With HSE06, we obtain for the (Al_Si + Cl_C) complex in 4H-SiC in P63mc, #186 (4H polytype, charge +1, spin 1/2, on the hexagonal site of C and the hexagonal site of Si, about Cs symmetry, nucleus: Si with 4 C at 1.89 to 1.91 Å and 1 Si at 2.64 Å, 2.64 Å from the atom with the most spin) an integrated spin magnetization in the atom's Voronoi volume of 0.053 electrons, an atomic p spin population ρp (PAW sphere) of 0.001 electrons and a d-orbital spin population in the atom's PAW sphere of 0.014 electrons.
With DD-PBE0 on HSE06 geometries, we obtain for S on P's site next to a vacancy of Ga in zinc-blende GaP in F-43m (charge 0, spin 1, about C3v symmetry, nucleus: P with 4 Ga at 2.36 to 2.37 Å, 3.91 Å from the atom with the most spin, mean of 3 alike) an integrated spin magnetization in the atom's Voronoi volume of 0.032 electrons.
Calculations on the (C_N + C_N) complex in h-BN in P63/mmc, #194 (at the measured lattice, charge +1, spin 1/2, about C2v symmetry, nucleus: C with 3 B at 1.51 to 1.54 Å, part of the defect and with the most spin, mean of 2 alike) with r2SCAN on HSE06 geometries yield an integrated spin magnetization in the atom's Voronoi volume of 0.281 electrons.
Calculations on the (S_O + Ta_Hf) complex in monoclinic HfO2 in P21/c, #14 (charge 0, spin 1/2, on the O site with 3 Hf at a mean 2.08 Å, about C1 symmetry, nucleus: Hf with 6 O at 2.04 to 2.34 Å and 1 S at 2.38 Å, 4.43 Å from the atom with the most spin) with DD-PBE0 on HSE06 geometries yield an integrated spin magnetization in the atom's Voronoi volume of 0.010 electrons.
With r2SCAN on HSE06 geometries, we obtain for the (Al_Si + Ti_Hf) complex in hafnon (HfSiO4) (charge +2, spin 3/2, about C1 symmetry, nucleus: Hf with 8 O at 2.05 to 2.31 Å, 4.05 Å from the atom with the most spin) an integrated spin magnetization in the atom's Voronoi volume of -0.013 electrons.
With DD-PBE0 on HSE06 geometries, we obtain for the (Sc_Zr + Y_Zr) complex in baddeleyite (ZrO2) (charge -1, spin 1/2, about C1 symmetry, nucleus: Y with 7 O at 2.16 to 2.36 Å, part of the defect, 2.36 Å from the atom with the most spin) (remark: this charge is never the stable one) an integrated spin magnetization in the atom's Voronoi volume of -0.005 electrons.
Calculations on the (Hf_Y + N_O) complex in bixbyite Y2O3 (charge +1, spin 1/2, on the Y site with 6 O at a mean 2.28 Å, about C1 symmetry, nucleus: Y with 5 O at 2.21 to 2.31 Å and 1 N at 2.50 Å, 2.5 Å from the atom with the most spin) with r2SCAN on HSE06 geometries yield an integrated spin magnetization in the atom's Voronoi volume of 0.028 electrons.
With HSE06, we obtain for the (Ca_Ga + Cd_Ga) complex in Ga1 N1 (charge +1, spin 3/2, about C1 symmetry, nucleus: Cd with 4 N at 2.12 to 2.17 Å, part of the defect, 4.01 Å from the atom with the most spin) (remark: a state with opposed spins is lower; the ground state is unsure) an integrated spin magnetization in the atom's Voronoi volume of 0.061 electrons, a PAW-sphere s spin population of the atom of -0.030 electrons, an atomic p spin population ρp (PAW sphere) of 0.036 electrons, a d-orbital spin population in the atom's PAW sphere of 0.069 electrons and a f-projected spin magnetization within the atom's PAW sphere of 0.006 electrons.
Calculations on the point defect Hg_Al in Al1 N1 (charge 0, spin 1/2, about C3v symmetry, nucleus: Hg with 4 N at 2.16 to 2.27 Å, part of the defect, 2.27 Å from the atom with the most spin) with PBEsol on HSE06 geometries yield an integrated spin magnetization in the atom's Voronoi volume of 0.110 electrons.
Calculations on the point defect Bi_Sn in rutile SnO2 in P42/mnm, #136 (charge 0, spin 1/2, about D2h symmetry, nucleus: Sn with 6 O at 2.06 to 2.07 Å, 4.75 Å from the atom with the most spin, mean of 4 alike) with r2SCAN on HSE06 geometries yield an integrated spin magnetization in the atom's Voronoi volume of 0.001 electrons.
With r2SCAN on HSE06 geometries, we obtain for the (Te_Si + Te_Si) complex in Si (charge +1, spin 1/2, about C3v symmetry, nucleus: Si with 4 Si at 2.34 to 2.36 Å, 5.75 Å from the atom with the most spin, mean of 3 alike) (remark: probably depends on the cell's size) an integrated spin magnetization in the atom's Voronoi volume of 0.005 electrons.
With r2SCAN on HSE06 geometries, we obtain for the (F_O + Mg_Ti) complex in tetragonal SrTiO3 in I4/mcm, #140 (charge 0, spin 1/2, on the O site with 4 Sr and 2 Ti at a mean 2.49 Å, about C1 symmetry, nucleus: F with 1 Mg at 2.02 Å, 1 Ti at 2.13 Å and 2 Sr at 2.63 Å, part of the defect, 2.84 Å from the atom with the most spin) (remark: this charge is never the stable one; some of the distortion may be the host's own) an integrated spin magnetization in the atom's Voronoi volume of -0.001 electrons.
With r2SCAN on HSE06 geometries, we obtain for the (Si_La + Zr_La) complex in hexagonal La2O3 in P-3m1, #164 (charge +1, spin 1/2, about Cs symmetry, nucleus: Zr with 5 O at 2.04 to 2.45 Å and 1 Si at 3.09 Å, part of the defect and with the most spin) (remark: this charge is never the stable one) an integrated spin magnetization in the atom's Voronoi volume of 0.504 electrons.
With HSE06, we obtain for the point defect Co_Ge in Ge (at the measured lattice, charge 0, spin 1/2, about C3v symmetry, nucleus: Ge with 1 Co at 2.38 Å and 3 Ge at 2.44 to 2.47 Å, 2.38 Å from the atom with the most spin, mean of 3 alike) (remark: may be spin-contaminated) an integrated spin magnetization in the atom's Voronoi volume of -0.120 electrons, a PAW-sphere s spin population of the atom of -0.005 electrons, an atomic p spin population ρp (PAW sphere) of -0.091 electrons and a d-orbital spin population in the atom's PAW sphere of 0.001 electrons.
Calculations on the (Ga_Si + Ge_Si) complex in low quartz (SiO2) (charge 0, spin 1/2, about C1 symmetry, nucleus: Si with 4 O at 1.60 to 1.62 Å, 3.97 Å from the atom with the most spin) with r2SCAN on HSE06 geometries (remark: HSE06, which gave the structure, may spread the hole too far) yield an integrated spin magnetization in the atom's Voronoi volume of -0.001 electrons.
With PBEsol on HSE06 geometries, we obtain for Co on Si's site in zinc-blende SiGe in F-43m (an ordered alloy, charge -1, spin 1, about Cs symmetry, nucleus: Si with 4 Ge at 2.39 to 2.41 Å, 3.96 Å from the atom with the most spin) an integrated spin magnetization in the atom's Voronoi volume of 0.021 electrons.
Calculations on the (Li_Mg + N_O) complex in Mg1 O1 (charge 0, spin 1, about C2v symmetry, nucleus: Mg with 5 O at 2.03 to 2.12 Å and 1 N at 2.19 Å, 2.19 Å from the atom with the most spin, mean of 4 alike) with DD-PBE0 on HSE06 geometries yield an integrated spin magnetization in the atom's Voronoi volume of 0.008 electrons.
Calculations on the (C_O + F_O) complex in Hf1 O4 Zr1 in Pc, #7 (polar orthorhombic phase, Hf and Zr in alternate (001) planes, charge -2, spin 1/2, on the O site with 1 Hf and 2 Zr at a mean 2.11 Å and the O site with 2 Hf and 2 Zr at a mean 2.19 Å, about C1 symmetry, nucleus: Hf with 7 O at 2.05 to 2.26 Å, 3.23 Å from the atom with the most spin) with DD-PBE0 on HSE06 geometries yield an integrated spin magnetization in the atom's Voronoi volume of 0.077 electrons.
Calculations on the (Ga_As + Ga_As) complex in As1 Ga1 (charge -1, spin 1/2, about C1 symmetry, nucleus: Ga with 4 As at 2.44 to 2.46 Å, 6.13 Å from the atom with the most spin) with PBEsol on HSE06 geometries (remark: sensitive to the k-mesh) yield an integrated spin magnetization in the atom's Voronoi volume of 0.029 electrons.
Calculations on the point defect Co_i in alpha-Al2O3 in R-3c, #167 (charge 0, spin 1/2, about C1 symmetry, nucleus: Co with 4 O at 1.91 to 2.24 Å and 1 Al at 2.07 Å, part of the defect and with the most spin) with r2SCAN on HSE06 geometries (remark: this charge is never the stable one) yield an integrated spin magnetization in the atom's Voronoi volume of 1.091 electrons.
Calculations on the (Hf_Si + P_Si) complex in β-Si3N4 (charge 0, spin 1/2, about C1 symmetry, nucleus: Si with 4 N at 1.73 to 1.74 Å, 4.61 Å from the atom with the most spin) with PBEsol on HSE06 geometries (remark: this charge is never the stable one) yield an integrated spin magnetization in the atom's Voronoi volume of 0.021 electrons.
With PBEsol on HSE06 geometries, we obtain for Tc on Ga's site in beta-Ga2O3 (charge +1, spin 3/2, on the Ga site with 6 O at a mean 2.00 Å, about Cs symmetry, nucleus: Tc with 6 O at 1.97 to 2.05 Å, part of the defect and with the most spin) an integrated spin magnetization in the atom's Voronoi volume of 2.251 electrons.